Simulation summary

tetragonal ZrSe2 (I-42d, No. 122); r2SCAN meta-GGA; ρ_calc: 4.047 g/cm³; mean nearest-neighbour (NN) spacing: 2.539 angstrom; unit-cell parameter a: 6.051 angstrom; cell length c: 11.17 angstrom; ⟨d_NN⟩ (Zr site, 4-fold coordination): 2.539 angstrom [experiment: ZrSe2 (P-3m1): density = 5.47 g/cm³]
trigonal Zr3Se2Te4 (P-3m1, No. 164); rVV10; electronic DOS in a window of about ±0.2 eV centered on the Fermi energy: 0.315 states/eV per atom; G_VRH: 19.97 GPa; polycrystalline Young's modulus (Hill): 49.37 GPa; C11: 78.78 GPa; C12: 17.47 GPa; C13: 14.09 GPa
tetragonal CsKMg2As2 (P4mm, No. 99); PET-OMat-S+D3(BJ) (machine-learned potential); Γ-point frequency of the computational cell's topmost phonon branch: 320.2 cm^-1
Ba2AuN (R-3m); HSE06 hybrid DFT (remark: doubtful); average electron effective mass: 0.27 m0
tetragonal Ba2CuO4 (I4/mmm, No. 139), same cell size and shape as Ba2AgO4; vdW-DF3-opt2; electronic DOS in a window of about ±0.2 eV centered on the Fermi energy: 0.827 states/eV per atom
Ti3ZnAl2 (P4/mmm); HSE06 hybrid DFT; C33: 191.5 GPa; C44: 113.4 GPa; VRH Poisson's ratio: 0.219; polycrystalline longitudinal sound velocity: 7.020 km s⁻¹; shear sound speed (polycrystalline): 4.212 km s⁻¹; elastic Debye temperature θ_D: 552.4 K
cubic Mg3AuN (Pm-3m, No. 221); PET-OMAD-S (machine-learned potential); lowest zone-centre optic mode frequency (negative when imaginary): 115.5 cm^-1
hexagonal BaSrCu4 (P6/mmm, No. 191); rMS-RPBEl (remark: doubtful: it includes the strain energy of another functional's geometry); enthalpy of formation: 0.02 eV atom⁻¹
orthorhombic NbZrTi2N4 (Pmm2, No. 25); DFT (PBEsol); V/N: 10.2 Å³/atom
tetragonal MgHg2Te3 (I-4m2, No. 119); r2SCAN+D3(BJ); enthalpy of formation: -0.45 eV atom⁻¹
tetragonal ScZr2Al (I4/mmm, No. 139); optB88-vdW; enthalpy of formation: -0.29 eV atom⁻¹
tetragonal Li2Te (P4/nmm, No. 129); DFT (PBEsol); calculated energy band gap: 1.92 eV
trigonal Hf2Zr2CN3 (P-3m1, No. 164); optB86b-vdW; V/N: 12.0 Å³/atom
orthorhombic WIr2Rh (Cmcm, No. 63); optB88-vdW (remark: doubtful: it includes the strain energy of another functional's geometry); enthalpy of formation: -0.33 eV atom⁻¹
rhombohedral RbMgAs3O6 (R3, No. 146); DFT (PBEsol); C13: 14.85 GPa; C33: 71.90 GPa; C44: 13.89 GPa; VRH Poisson's ratio: 0.234; polycrystalline longitudinal sound velocity: 3.218 km s⁻¹; shear sound speed (polycrystalline): 1.898 km s⁻¹
tetragonal Ba3ZnN2O (P4/mmm, No. 123); DFT (PBEsol); enthalpy of formation: -1.14 eV atom⁻¹